Calculated properties

formula & symmetry & case & theory & remark & result \\
\hline
ZrTiO4 & Pmn21 & +2.25% shear strain between [100] and [010] & PET-OMat-S (machine-learned potential) & - & energy difference ΔE with respect to the unstrained lattice 0.537 meV per atom; shearing stress 0.397 GPa \\
ZnSn₅O₆ & P3̄m1 & - & r²SCAN+D3(BJ) & doubtful: it includes the strain energy of another functional's geometry & E_form -0.92 eV per atom \\